formula	space group	functional	calculated band gap (including any spin-orbit correction) minus the self-trapped hole level depth [eV]
KIn(SH)4	I-4, no. 82	derived from HSE06, and from the study of self-trapping (r2SCAN+rVV10, with the carrier's self-interaction removed), with any spin-orbit correction	2.39
calcium aluminum selenide (CaAl2Se4)	I-4, no. 82	derived from HSE06, and from the study of self-trapping (r2SCAN+rVV10, with the carrier's self-interaction removed), with any spin-orbit correction	2.84